Simulation summary

gas-phase reaction Mo(MeCp)(CO)(NO) + Si(NH2)(OSiH3)3 → MoH(NHSi(OSiH3)3)(MeCp)(CO)(NO), second reactant: a molecular model of an amino group on oxide; surface modeled: silicon oxynitride / ωB97X-D3(BJ) (remark: the path may end in a higher isomer of the product) / H-N distance (broken bond, in the product) 3.56 Å / H-N Mayer bond order (broken bond, in the product) 0.00 / Mo-H distance (new bond in the product) 1.69 Å / Mo-H Mayer bond order (new bond in the product) 0.77 / Mo-N distance (new bond in the product) 2.10 Å / Mo-N Mayer bond order (new bond in the product) 0.78
gas-phase addition W((CH3)3CN)2(N(CH3)2)2 + NH3 -> W((CH3)3CNH)((CH3)3CN)(N(CH3)2)2(NH2) / ωB97X-D3(BJ) / H-N distance (broken bond, in the product) 3.84 Å / H-N Mayer bond order (broken bond, in the product) 0.00 / W-N distance (new bond in the product) 1.98 Å / W-N Mayer bond order (new bond in the product) 1.23 / H-N distance (new bond in the product) 1.01 Å / H-N Mayer bond order (new bond in the product) 0.92
gas-phase reaction Mo(N(CH3)2)4 + cyclo[NHSiH2NHSiH2] → Mo(cyclo[NSiH2NHSiH2])(N(CH3)2)3 + HN(CH3)2, second reactant: a molecular model of a silazane ring of two Si; surface modeled: silicon nitride / ωB97X-D3(BJ) (remark: a structure keeps a stray imaginary mode) / H-N distance (reacting bond in the second reactant) 1.00 Å / H-N Mayer bond order (reacting bond in the second reactant) 0.96